{"formula": "bare InP(110)", "case": "surface In atom (bonded to 3 P, and to Cl of the adsorbate; 0.3 Å below the adsorbate-free surface's top heavy atom) beside the adsorbed product of the step HfCl4 → HfCl3* + Cl*, coverage 0.68 per nm²", "xc": "r2SCAN+rVV10", "remark": "the product may have lower forms", "In-P bond length (min) [Å]": 2.52, "length of the longest indium–phosphorus bond [Å]": 2.68, "surface–adsorbate In–Cl bond length [Å]": 2.38}